Relaxed structures from a DFT study of Mo(C6H6)2 adsorbed on Si-terminated tetragonal MoSi2(112) precovered with 19.4 Mo per nm²

They can include metastable forms and reference structures, such as a clean host or a free molecule. Learned potentials proposed many of the starting structures, and made any amorphous part.

A slab (C12H12Mo65Si80), relaxed in rev-vdW-DF2 with the first 64 atoms held:
169
Lattice="12.8556 0 0 -0.0108 12.8556 0 0 0 30" pbc="T T F"
Si 0.033 0.033 6
Si 6.461 0.033 6
Si 3.244 3.247 6
Si 9.672 3.247 6
Si 0.028 6.461 6
Si 6.456 6.461 6
Si 3.239 9.675 6
Si 9.667 9.675 6
Si 4.03 0.817 6.673
Si 10.458 0.817 6.673
Si 0.814 4.031 6.673
Si 7.242 4.031 6.673
Si 4.025 7.245 6.673
Si 10.453 7.245 6.673
Si 0.808 10.459 6.673
Si 7.236 10.459 6.673
Mo 1.63 1.631 7.321
Mo 8.058 1.631 7.321
Mo 4.841 4.845 7.321
Mo 11.269 4.845 7.321
Mo 1.624 8.059 7.321
Mo 8.052 8.059 7.321
Mo 4.836 11.273 7.321
Mo 11.263 11.273 7.321
Si 5.657 2.445 7.968
Si 12.085 2.445 7.968
Si 2.44 5.659 7.968
Si 8.868 5.659 7.968
Si 5.652 8.873 7.968
Si 12.079 8.873 7.968
Si 2.435 12.087 7.968
Si 8.863 12.087 7.968
Si 0.015 0.015 8.641
Si 6.443 0.015 8.641
Si 3.226 3.229 8.641
Si 9.654 3.229 8.641
Si 0.01 6.443 8.641
Si 6.438 6.443 8.641
Si 3.221 9.657 8.641
Si 9.649 9.657 8.641
Mo 4.042 0.829 9.289
Mo 10.47 0.829 9.289
Mo 0.826 4.043 9.289
Mo 7.253 4.043 9.289
Mo 4.037 7.257 9.289
Mo 10.465 7.257 9.289
Mo 0.82 10.471 9.289
Mo 7.248 10.471 9.289
Si 1.642 1.643 9.937
Si 8.069 1.643 9.937
Si 4.853 4.857 9.937
Si 11.281 4.857 9.937
Si 1.636 8.071 9.937
Si 8.064 8.071 9.937
Si 4.847 11.285 9.937
Si 11.275 11.285 9.937
Si 5.639 2.427 10.609
Si 12.066 2.427 10.609
Si 2.422 5.641 10.609
Si 8.85 5.641 10.609
Si 5.633 8.855 10.609
Si 12.061 8.855 10.609
Si 2.417 12.069 10.609
Si 8.845 12.069 10.609
Mo 0.027 0.027 11.241
Mo 9.663 3.246 11.242
Mo 6.448 0.025 11.273
Mo 3.236 3.23 11.272
Mo 6.439 6.444 11.279
Mo 0.022 6.459 11.268
Mo 3.236 9.664 11.263
Mo 9.659 9.661 11.269
Si 4.055 0.83 11.905
Si 10.474 0.848 11.936
Si 0.829 4.055 11.937
Si 7.249 4.052 11.931
Si 4.039 7.258 11.942
Si 10.475 7.265 11.94
Si 0.81 10.479 11.915
Si 7.275 10.46 11.949
Si 1.612 1.609 12.524
Si 8.054 1.647 12.544
Si 4.855 11.226 12.548
Si 11.245 11.286 12.535
Si 4.803 4.839 12.593
Si 11.267 4.845 12.569
Si 8.061 8.016 12.571
Si 1.609 8.064 12.567
Mo 12.068 2.436 13.223
Mo 2.419 5.645 13.218
Mo 8.843 5.642 13.217
Mo 5.65 8.83 13.238
Mo 12.062 8.873 13.239
Mo 2.413 12.05 13.205
Mo 8.852 12.082 13.192
Mo 5.64 2.416 13.267
Si 12.836 0.055 13.88
Si 3.175 3.233 13.886
Si 9.666 3.245 13.851
Si 0.028 6.453 13.935
Si 9.677 9.611 13.94
Si 3.197 9.682 13.884
Si 6.527 12.823 13.869
Si 6.36 6.463 13.968
Si 4.03 0.642 14.448
Si 7.031 4.148 14.579
Si 10.484 0.946 14.734
Si 0.799 3.865 14.704
Si 10.521 7.149 14.663
Si 3.94 7.326 14.698
Si 7.353 10.335 14.742
Si 0.823 10.568 14.654
Mo 1.636 1.508 15.073
Mo 8.021 1.802 15.108
Mo 11.296 4.72 15.126
Mo 8.136 7.825 15.149
Mo 1.505 8.186 15.145
Mo 4.89 11.093 15.109
Mo 11.145 11.339 15.066
Mo 4.605 4.888 15.216
Mo 1.896 5.773 16.014
Mo 8.64 12.337 16.017
Mo 8.909 4.942 16.112
Mo 11.889 9.15 16.141
Mo 5.865 8.635 16.178
Mo 2.671 12.054 16.192
Mo 5.863 0.598 16.275
Mo 12.221 2.103 16.318
Mo 4.012 2.37 16.261
Mo 3.543 9.236 16.571
Mo 0.047 12.325 16.616
Mo 12.243 6.811 16.672
Mo 9.261 9.936 16.748
Mo 9.739 2.432 16.902
Mo 6.398 3.203 16.885
Mo 6.687 5.934 16.901
Mo 1.911 3.568 17.076
Mo 4.181 6.49 17.097
Mo 9.742 7.447 17.093
Mo 1.3 10.051 17.205
Mo 6.682 11.118 17.157
Mo 12.479 4.413 17.394
Mo 1.814 1.131 17.64
Mo 10.555 12.669 17.614
Mo 7.729 0.928 18.056
C 9.431 4.211 18.311
C 8.696 5.548 18.321
H 10.457 4.384 18.72
H 9.208 9.897 18.74
C 6.591 4.351 18.84
H 9.356 6.348 18.803
C 9.205 11.06 18.807
C 8.797 3.015 18.924
C 7.349 5.597 18.913
C 7.312 3.029 18.972
C 7.869 11.678 19.068
H 7.027 10.902 19.189
H 5.624 4.36 19.352
C 10.364 11.532 19.528
H 11.239 10.881 19.595
H 7.123 6.347 19.676
H 6.854 2.45 19.793
H 9.321 2.635 19.807
C 7.799 12.736 20.078
C 10.242 12.656 20.409
H 6.852 0.059 20.578
C 9.01 0.334 20.706
H 11.145 0.172 20.916
H 8.934 1.126 21.455

A slab (C12H12Mo65Si80), relaxed in rev-vdW-DF2 with the first 64 atoms held:
169
Lattice="12.8556 0 0 -0.0108 12.8556 0 0 0 30" pbc="T T F"
Si 0.033 0.033 6
Si 6.461 0.033 6
Si 3.244 3.247 6
Si 9.672 3.247 6
Si 0.028 6.461 6
Si 6.456 6.461 6
Si 3.239 9.675 6
Si 9.667 9.675 6
Si 4.03 0.817 6.673
Si 10.458 0.817 6.673
Si 0.814 4.031 6.673
Si 7.242 4.031 6.673
Si 4.025 7.245 6.673
Si 10.453 7.245 6.673
Si 0.808 10.459 6.673
Si 7.236 10.459 6.673
Mo 1.63 1.631 7.321
Mo 8.058 1.631 7.321
Mo 4.841 4.845 7.321
Mo 11.269 4.845 7.321
Mo 1.624 8.059 7.321
Mo 8.052 8.059 7.321
Mo 4.836 11.273 7.321
Mo 11.263 11.273 7.321
Si 5.657 2.445 7.968
Si 12.085 2.445 7.968
Si 2.44 5.659 7.968
Si 8.868 5.659 7.968
Si 5.652 8.873 7.968
Si 12.079 8.873 7.968
Si 2.435 12.087 7.968
Si 8.863 12.087 7.968
Si 0.015 0.015 8.641
Si 6.443 0.015 8.641
Si 3.226 3.229 8.641
Si 9.654 3.229 8.641
Si 0.01 6.443 8.641
Si 6.438 6.443 8.641
Si 3.221 9.657 8.641
Si 9.649 9.657 8.641
Mo 4.042 0.829 9.289
Mo 10.47 0.829 9.289
Mo 0.826 4.043 9.289
Mo 7.253 4.043 9.289
Mo 4.037 7.257 9.289
Mo 10.465 7.257 9.289
Mo 0.82 10.471 9.289
Mo 7.248 10.471 9.289
Si 1.642 1.643 9.937
Si 8.069 1.643 9.937
Si 4.853 4.857 9.937
Si 11.281 4.857 9.937
Si 1.636 8.071 9.937
Si 8.064 8.071 9.937
Si 4.847 11.285 9.937
Si 11.275 11.285 9.937
Si 5.639 2.427 10.609
Si 12.066 2.427 10.609
Si 2.422 5.641 10.609
Si 8.85 5.641 10.609
Si 5.633 8.855 10.609
Si 12.061 8.855 10.609
Si 2.417 12.069 10.609
Si 8.845 12.069 10.609
Mo 0.023 0.026 11.272
Mo 6.453 0.023 11.264
Mo 3.237 3.236 11.261
Mo 9.662 3.24 11.266
Mo 0.019 6.451 11.263
Mo 6.447 6.452 11.268
Mo 3.229 9.667 11.266
Mo 9.658 9.664 11.267
Si 4.054 0.831 11.935
Si 10.47 0.845 11.937
Si 0.844 4.041 11.942
Si 7.252 4.057 11.937
Si 4.035 7.268 11.932
Si 10.479 7.253 11.933
Si 0.819 10.485 11.934
Si 7.259 10.47 11.935
Si 8.032 1.636 12.547
Si 4.815 4.846 12.55
Si 8.049 8.037 12.549
Si 1.601 8.059 12.546
Si 4.834 11.253 12.543
Si 11.242 11.275 12.55
Si 1.636 1.611 12.56
Si 11.275 4.823 12.554
Mo 5.63 2.443 13.22
Mo 12.075 2.42 13.231
Mo 8.863 5.631 13.235
Mo 2.418 5.65 13.207
Mo 5.636 8.848 13.227
Mo 12.052 8.862 13.23
Mo 2.425 12.065 13.224
Mo 8.836 12.076 13.227
Si 12.847 0.058 13.936
Si 3.249 3.201 13.927
Si 9.619 3.259 13.923
Si 0.039 6.409 13.926
Si 6.398 6.473 13.924
Si 9.672 9.622 13.917
Si 3.187 9.693 13.917
Si 6.457 12.842 13.914
Si 4.099 0.732 14.674
Si 10.369 0.888 14.679
Si 0.904 3.928 14.697
Si 7.138 4.106 14.69
Si 10.511 7.166 14.674
Si 3.915 7.327 14.679
Si 7.302 10.376 14.678
Si 0.72 10.535 14.673
Mo 1.714 1.477 15.133
Mo 7.883 1.704 15.103
Mo 11.334 4.683 15.125
Mo 4.648 4.924 15.117
Mo 8.115 7.893 15.113
Mo 1.45 8.145 15.109
Mo 4.904 11.115 15.102
Mo 11.093 11.327 15.113
Mo 2.079 5.829 16.048
Mo 12.258 2.223 16.127
Mo 5.345 2.622 16.095
Mo 9.03 5.413 16.125
Mo 5.817 8.621 16.102
Mo 11.82 9.018 16.104
Mo 2.604 11.829 16.105
Mo 8.602 12.254 16.106
Mo 5.837 0.254 16.647
Mo 9.848 2.638 16.642
Mo 12.21 6.58 16.649
Mo 9.048 9.881 16.639
Mo 0.206 12.268 16.623
Mo 6.643 5.863 16.657
Mo 3.453 9.114 16.656
Mo 2.561 3.51 16.776
Mo 7.528 3.334 17.242
Mo 4.297 6.592 17.205
Mo 10.751 0.133 17.259
Mo 3.364 1.092 17.329
Mo 9.777 7.553 17.273
Mo 1.123 9.76 17.256
Mo 6.528 10.796 17.257
Mo 0.159 4.17 17.47
C 1.94 3.863 19.051
C 2.968 2.78 19.169
H 4.019 3.053 19.28
H 2.32 4.865 19.277
C 2.526 1.406 19.45
C 0.565 3.568 19.593
H 3.281 0.618 19.656
C 1.127 1.137 19.695
C 0.182 2.183 19.808
H 0.816 0.104 19.869
H 12.818 4.382 20.023
H 12 1.951 20.062
Mo 1.907 2.659 21.201
H 4.712 3.188 22.341
H 3.165 5.178 22.422
C 3.663 3.051 22.614
C 2.785 4.179 22.638
H 3.84 0.894 22.816
C 3.171 1.754 22.882
C 1.421 3.992 23.014
H 0.747 4.85 23.048
C 1.78 1.556 23.136
H 1.39 0.551 23.307
C 0.918 2.694 23.254
H 12.715 2.554 23.479

A slab (C12H12Mo65Si80), relaxed in rev-vdW-DF2 with the first 64 atoms held:
169
Lattice="12.8556 0 0 -0.0108 12.8556 0 0 0 30" pbc="T T F"
Si 0.033 0.033 6
Si 6.461 0.033 6
Si 3.244 3.247 6
Si 9.672 3.247 6
Si 0.028 6.461 6
Si 6.456 6.461 6
Si 3.239 9.675 6
Si 9.667 9.675 6
Si 4.03 0.817 6.673
Si 10.458 0.817 6.673
Si 0.814 4.031 6.673
Si 7.242 4.031 6.673
Si 4.025 7.245 6.673
Si 10.453 7.245 6.673
Si 0.808 10.459 6.673
Si 7.236 10.459 6.673
Mo 1.63 1.631 7.321
Mo 8.058 1.631 7.321
Mo 4.841 4.845 7.321
Mo 11.269 4.845 7.321
Mo 1.624 8.059 7.321
Mo 8.052 8.059 7.321
Mo 4.836 11.273 7.321
Mo 11.263 11.273 7.321
Si 5.657 2.445 7.968
Si 12.085 2.445 7.968
Si 2.44 5.659 7.968
Si 8.868 5.659 7.968
Si 5.652 8.873 7.968
Si 12.079 8.873 7.968
Si 2.435 12.087 7.968
Si 8.863 12.087 7.968
Si 0.015 0.015 8.641
Si 6.443 0.015 8.641
Si 3.226 3.229 8.641
Si 9.654 3.229 8.641
Si 0.01 6.443 8.641
Si 6.438 6.443 8.641
Si 3.221 9.657 8.641
Si 9.649 9.657 8.641
Mo 4.042 0.829 9.289
Mo 10.47 0.829 9.289
Mo 0.826 4.043 9.289
Mo 7.253 4.043 9.289
Mo 4.037 7.257 9.289
Mo 10.465 7.257 9.289
Mo 0.82 10.471 9.289
Mo 7.248 10.471 9.289
Si 1.642 1.643 9.937
Si 8.069 1.643 9.937
Si 4.853 4.857 9.937
Si 11.281 4.857 9.937
Si 1.636 8.071 9.937
Si 8.064 8.071 9.937
Si 4.847 11.285 9.937
Si 11.275 11.285 9.937
Si 5.639 2.427 10.609
Si 12.066 2.427 10.609
Si 2.422 5.641 10.609
Si 8.85 5.641 10.609
Si 5.633 8.855 10.609
Si 12.061 8.855 10.609
Si 2.417 12.069 10.609
Si 8.845 12.069 10.609
Mo 0.024 0.02 11.245
Mo 9.658 3.249 11.247
Mo 6.441 0.025 11.288
Mo 3.238 3.233 11.262
Mo 6.45 6.447 11.277
Mo 0.023 6.458 11.275
Mo 3.235 9.667 11.265
Mo 9.659 9.655 11.286
Si 4.058 0.839 11.915
Si 10.459 0.844 11.922
Si 0.819 4.057 11.894
Si 4.041 7.263 11.919
Si 0.81 10.476 11.92
Si 7.269 10.455 11.934
Si 7.264 4.059 11.95
Si 10.487 7.259 11.961
Si 1.608 1.609 12.502
Si 8.045 1.649 12.537
Si 11.234 11.277 12.542
Si 4.823 4.845 12.58
Si 11.261 4.83 12.556
Si 8.073 8.016 12.591
Si 1.607 8.069 12.568
Si 4.842 11.237 12.563
Mo 12.045 2.424 13.2
Mo 2.42 5.644 13.19
Mo 5.654 8.837 13.234
Mo 2.415 12.061 13.211
Mo 8.852 12.088 13.166
Mo 5.634 2.434 13.29
Mo 8.88 5.626 13.261
Mo 12.074 8.861 13.27
Si 12.828 0.033 13.884
Si 3.189 3.247 13.867
Si 6.389 6.463 13.942
Si 3.207 9.694 13.89
Si 6.489 12.826 13.898
Si 9.658 3.262 13.952
Si 0.015 6.441 13.982
Si 9.7 9.576 13.98
Si 3.954 0.725 14.483
Si 0.841 3.855 14.481
Si 10.389 0.911 14.693
Si 7.111 4.171 14.663
Si 3.974 7.339 14.654
Si 7.23 10.309 14.668
Si 0.836 10.586 14.68
Si 10.526 7.104 14.786
Mo 1.573 1.528 15.04
Mo 7.926 1.783 15.091
Mo 1.544 8.176 15.147
Mo 4.85 11.139 15.15
Mo 11.148 11.305 15.083
Mo 11.395 4.646 15.164
Mo 4.629 4.927 15.167
Mo 8.114 7.838 15.166
Mo 1.937 5.742 15.903
Mo 8.501 12.303 15.912
Mo 11.952 9.11 16.113
Mo 12.107 2.084 16.23
Mo 9.02 5.17 16.222
Mo 5.86 8.654 16.2
Mo 2.599 12.092 16.213
Mo 5.71 0.671 16.281
Mo 3.755 2.542 16.315
Mo 3.513 9.244 16.567
Mo 9.057 9.896 16.623
Mo 0.044 12.36 16.651
Mo 6.228 3.139 16.829
Mo 12.314 6.67 16.833
Mo 9.648 2.468 16.874
Mo 6.636 5.95 16.853
Mo 1.104 3.72 17.006
Mo 4.171 6.542 17.048
Mo 1.256 10.064 17.22
Mo 9.965 7.441 17.321
Mo 6.679 11 17.29
Mo 10.342 12.676 17.441
Mo 1.786 1.281 17.6
Mo 11.492 4.561 17.683
Mo 7.665 0.871 17.967
C 9.281 4.193 18.401
C 8.461 5.484 18.427
C 6.404 4.142 18.842
C 9.194 9.519 18.767
C 7.179 2.878 18.939
C 8.667 2.904 18.911
C 7.07 5.443 18.905
C 9.868 10.835 18.882
H 9.038 6.289 18.971
C 7.755 9.475 18.982
H 10.166 4.418 19.123
H 7.279 8.496 19.072
H 9.8 8.659 19.185
H 10.917 10.764 19.195
H 5.415 4.095 19.308
C 9.133 12.035 19.307
C 7.015 10.611 19.416
C 7.642 11.928 19.382
H 6.722 2.208 19.699
H 6.779 6.153 19.688
H 9.177 2.541 19.813
H 6.055 10.47 19.921
H 7.145 12.647 20.064
H 9.6 12.611 20.12

A slab (C12H12Mo65Si80), relaxed in rev-vdW-DF2 with the first 64 atoms held:
169
Lattice="12.8556 0 0 -0.0108 12.8556 0 0 0 30" pbc="T T F"
Si 0.033 0.033 6
Si 6.461 0.033 6
Si 3.244 3.247 6
Si 9.672 3.247 6
Si 0.028 6.461 6
Si 6.456 6.461 6
Si 3.239 9.675 6
Si 9.667 9.675 6
Si 4.03 0.817 6.673
Si 10.458 0.817 6.673
Si 0.814 4.031 6.673
Si 7.242 4.031 6.673
Si 4.025 7.245 6.673
Si 10.453 7.245 6.673
Si 0.808 10.459 6.673
Si 7.236 10.459 6.673
Mo 1.63 1.631 7.321
Mo 8.058 1.631 7.321
Mo 4.841 4.845 7.321
Mo 11.269 4.845 7.321
Mo 1.624 8.059 7.321
Mo 8.052 8.059 7.321
Mo 4.836 11.273 7.321
Mo 11.263 11.273 7.321
Si 5.657 2.445 7.968
Si 12.085 2.445 7.968
Si 2.44 5.659 7.968
Si 8.868 5.659 7.968
Si 5.652 8.873 7.968
Si 12.079 8.873 7.968
Si 2.435 12.087 7.968
Si 8.863 12.087 7.968
Si 0.015 0.015 8.641
Si 6.443 0.015 8.641
Si 3.226 3.229 8.641
Si 9.654 3.229 8.641
Si 0.01 6.443 8.641
Si 6.438 6.443 8.641
Si 3.221 9.657 8.641
Si 9.649 9.657 8.641
Mo 4.042 0.829 9.289
Mo 10.47 0.829 9.289
Mo 0.826 4.043 9.289
Mo 7.253 4.043 9.289
Mo 4.037 7.257 9.289
Mo 10.465 7.257 9.289
Mo 0.82 10.471 9.289
Mo 7.248 10.471 9.289
Si 1.642 1.643 9.937
Si 8.069 1.643 9.937
Si 4.853 4.857 9.937
Si 11.281 4.857 9.937
Si 1.636 8.071 9.937
Si 8.064 8.071 9.937
Si 4.847 11.285 9.937
Si 11.275 11.285 9.937
Si 5.639 2.427 10.609
Si 12.066 2.427 10.609
Si 2.422 5.641 10.609
Si 8.85 5.641 10.609
Si 5.633 8.855 10.609
Si 12.061 8.855 10.609
Si 2.417 12.069 10.609
Si 8.845 12.069 10.609
Mo 0.028 0.027 11.245
Mo 9.664 3.246 11.244
Mo 6.446 0.024 11.274
Mo 3.235 3.232 11.272
Mo 6.44 6.443 11.277
Mo 0.021 6.459 11.266
Mo 3.232 9.665 11.264
Mo 9.664 9.659 11.264
Si 4.056 0.831 11.908
Si 10.477 0.849 11.937
Si 0.829 4.054 11.938
Si 7.249 4.051 11.93
Si 4.037 7.259 11.937
Si 10.472 7.268 11.937
Si 0.809 10.484 11.915
Si 7.276 10.456 11.946
Si 1.612 1.61 12.527
Si 8.054 1.644 12.536
Si 11.243 11.287 12.548
Si 4.804 4.836 12.596
Si 11.264 4.843 12.569
Si 8.061 8.024 12.573
Si 1.604 8.069 12.557
Si 4.857 11.228 12.554
Mo 12.068 2.438 13.226
Mo 8.84 5.646 13.22
Mo 2.414 5.651 13.224
Mo 5.645 8.823 13.219
Mo 12.057 8.88 13.237
Mo 2.418 12.048 13.209
Mo 8.856 12.076 13.17
Mo 5.645 2.415 13.264
Si 12.834 0.059 13.891
Si 3.179 3.236 13.891
Si 9.655 3.253 13.87
Si 0.024 6.447 13.929
Si 3.21 9.687 13.898
Si 6.544 12.816 13.879
Si 6.357 6.467 13.963
Si 9.667 9.647 13.971
Si 4.024 0.65 14.451
Si 7.044 4.147 14.576
Si 10.525 7.16 14.642
Si 10.469 0.959 14.741
Si 0.807 3.882 14.704
Si 3.941 7.316 14.686
Si 7.335 10.346 14.709
Si 0.807 10.579 14.656
Mo 1.637 1.511 15.073
Mo 8.002 1.789 15.091
Mo 11.301 4.732 15.127
Mo 8.133 7.846 15.15
Mo 1.477 8.188 15.123
Mo 4.913 11.103 15.12
Mo 11.138 11.364 15.1
Mo 4.609 4.887 15.217
Mo 1.916 5.791 16.033
Mo 8.632 12.318 16.019
Mo 8.909 4.986 16.117
Mo 11.862 9.133 16.106
Mo 5.88 8.729 16.206
Mo 2.632 12.033 16.179
Mo 5.85 0.528 16.28
Mo 12.218 2.123 16.306
Mo 4.029 2.36 16.271
Mo 3.512 9.183 16.571
Mo 12.245 6.815 16.672
Mo 0.053 12.346 16.66
Mo 9.752 2.536 16.853
Mo 6.383 3.194 16.863
Mo 6.651 5.96 16.894
Mo 9.082 9.996 16.88
Mo 9.694 7.41 17.049
Mo 1.924 3.578 17.064
Mo 4.192 6.522 17.117
Mo 1.25 10.018 17.192
Mo 12.516 4.438 17.406
Mo 6.725 10.92 17.397
Mo 10.495 12.814 17.55
Mo 1.814 1.115 17.638
Mo 7.755 0.945 17.966
C 9.412 4.247 18.311
C 8.653 5.564 18.34
H 10.437 4.433 18.711
C 6.583 4.3 18.841
H 9.294 6.372 18.823
C 8.811 3.024 18.905
C 7.298 5.575 18.91
C 7.327 3.007 18.96
C 8.217 10.043 19.125
C 9.605 10.467 19.079
H 5.602 4.284 19.328
H 8.026 8.983 19.311
H 10.36 9.703 19.295
C 7.136 10.959 19.516
C 9.972 11.846 19.456
H 6.874 2.377 19.748
H 7.048 6.306 19.687
H 9.341 2.667 19.795
C 7.528 12.33 19.843
C 8.884 12.734 19.862
H 10.906 11.952 20.027
H 6.29 10.53 20.067
H 6.81 0.071 20.403
H 9.161 0.761 20.447
